r2SCAN+U run on Co1 O6 Sr2 Ta1 [Fm-3m] finished: static εr = 20.2